Q: What does r2SCAN give for IrScH3 (space group P4/mbm)?
A: The mass that the first step gives off as H2 is 1.26 %.